Crystal, Symmetry, System, Method, Remark, Calculated band gap [eV], measured
HPbOI, "C2/m, #12", "isolated sheet, 2 layers thick", HSE06, -, 2.9, -
LaPd5Al2, "I4/mmm, #139", "(100) face, 4.2 Å slab", HSE06, -, 0.0, -
BaAgI3, "C2/m, #12", "(001) face, 10.2 Å slab", PBEsol, -, 2.9, -
Y4Ir2Pd, C2/m, -, HISS, -, 0.0, -
BiScTe3, "R3m, #160", "isolated sheet, 2 layers thick", r2SCAN+D3(BJ), doubtful, 0.2, -
Rb2CdZn2O4, "C2/m, #12", "(110) face, 6.5 Å slab", r2SCAN+D4, "doubtful: the cells may differ in a second way, such as a distortion that only some of them made, so their differences needn't come from the stated change", 2.1, -
LaSc2Ga2, "I4/mmm, #139", -, r2SCAN, -, 0.0, -
CuAuO2, P21/m, -, rev-vdW-DF2, -, 0.0, -
Bi2Te2Se, "P2_1/m, #11", "(100) face, 12.3 Å slab", HISS, -, 1.0, bulk Bi2Te2Se (R-3m): band gap = 0.3 eV
RbIF, -, "(101) film, about 8 Å thick (on the ordered crystal's own axes), with Na for the outermost Rb", HISS, -, 3.0, -
Ru3Pt2Ni, "P3m1, #156", "(11-20) face, 6.8 Å slab", r2SCAN, -, 0.0, -
LaRuCoB2, "I-4m2, #119", "(100) face, 9.4 Å slab", r2SCAN+rVV10, -, 0.0, -